CaMgSi [Pnma] / r²SCAN / electronic permittivity by r2SCAN: 15.82